Computed values

With DFT-r2SCAN, we obtain for Ca4HoO(BO3)3 (space group Cm) (remark: 4f moments left out) a net spin moment of 0.00 μB per atom.